Ti2Ni3Cu3 [R32], (10-10) surface, 7.8 Å film by PBEsol → E_surf 2.29 J/m2
trigonal Mg6PtAg2 [P-3m1, No. 164], (10-10)-oriented surface, 16.2-Å-thick slab by HSE06 (remark: doubtful: it includes the strain energy of another functional's geometry) → E_surf 0.95 J/m2
Ba2CuO4 [I4/mmm], (001) surface, 19.1 Å film by r2SCAN+D3(BJ)-ATM (remark: doubtful) → E_surf 0.53 J/m2
fluorite-type AuIn2, (311)-oriented surface, 9.9-Å-thick slab by LDA (remark: doubtful: it includes the strain energy of another functional's geometry) → E_surf 0.99 J/m2
tetragonal HgZnTe2 [I-42d, No. 122], (110)-oriented surface, 13.4-Å-thick slab by r2SCAN+rVV10 → E_surf 0.35 J/m2
tetragonal Ca5ZnIn4 [P4/mmm, No. 123], (110)-oriented surface, 5.3-Å-thick slab by HSE06 (remark: doubtful: it includes the strain energy of another functional's geometry) → E_surf 0.64 J/m2
trigonal Ag3ZnAl6 [P-3m1, No. 164], (10-10)-oriented surface, 7.6-Å-thick slab by HSE06 (remark: doubtful: it includes the strain energy of another functional's geometry) → E_surf 0.78 J/m2
tetragonal La2H5 [I41/amd, No. 141], (110)-oriented surface, 3.9-Å-thick slab by r2SCAN (remark: doubtful: it includes the strain energy of another functional's geometry) → E_surf 0.82 J/m2
monoclinic Mg3HfTi2N6 [C2/m, No. 12], (010)-oriented surface, 4.6-Å-thick slab by PBEsol → E_surf 2.93 J/m2
orthorhombic InGaSb2 [Pmn21, No. 31], (100)-oriented surface, 11.1-Å-thick slab by r2SCAN+SOC (remark: doubtful: it includes the strain energy of another functional's geometry) → E_surf 0.51 J/m2
tetragonal BaAu3Si [I4mm, No. 107], (100)-oriented surface, 4.7-Å-thick slab by HSEsol+SOC (remark: doubtful: it includes the strain energy of another functional's geometry) → E_surf 0.80 J/m2
trigonal LaCu2InO4 [P-3m1, No. 164], (11-20)-oriented surface, 3.6-Å-thick slab by HSE12s+SOC (remark: doubtful: it includes the strain energy of another functional's geometry) → E_surf 0.46 J/m2
rhombohedral LaYBiTe [R3m, No. 160], (11-20)-oriented surface, 9.0-Å-thick slab by r2SCAN+SOC (remark: doubtful: it includes the strain energy of another functional's geometry) → E_surf 0.86 J/m2
hexagonal Ca2Au3Zn6 [P-62m, No. 189], (10-10)-oriented surface, 13.2-Å-thick slab by PET-OMat-S (machine-learned potential) → E_surf 0.75 J/m2
cubic CaMgAgGa [F-43m, No. 216], (110)-oriented surface, 9.8-Å-thick slab by HSEsol (remark: doubtful: it includes the strain energy of another functional's geometry) → E_surf 0.73 J/m2
hexagonal Ti2Si [P63/mmc, No. 194], (10-10)-oriented surface, 3.8-Å-thick slab by HSE06 (remark: doubtful: it includes the strain energy of another functional's geometry) → E_surf 2.47 J/m2